Computed values

r2SCAN meta-GGA run on cubic Ba₂SrSeO₆ (Fm-3m) finished: shear modulus = 60 GPa, Young's modulus = 154 GPa